{"compound": "ordered Hf0.75Zr0.25", "space_group": "No. 44", "method": "DFT (PBE)", "mean distance from Zr to its 12 nearest neighbours [Å]": 3.179}